First-principles data

We ran HSE06 on an indium substitutional on gold (In_Au) in rhombohedral Sn4AuNi2 (space group R-3m) (1 of 4 replaced) and found that its density of states within about 0.4 eV of the Fermi energy is 0.316 states/eV per atom.

We ran HSE06 on hexagonal Zr5Si3N (space group P6_3/mcm) and found that its density of states within about 0.4 eV of the Fermi energy is 0.327 states/eV per atom.